## ZrFe6Sn6 in P6/mmm
r²SCAN results
plasma energy ħω_p: 1.11 eV
v_F,rms: 2.00 ×10⁵ m/s
ρ_0 × λ: 100 ×10⁻¹⁶ Ω m²
minimum plasma frequency: 1.05 eV
largest principal value of ω_p: 1.23 eV
resistivity–mean free path product along the best axis: 90.5 ×10⁻¹⁶ Ω m²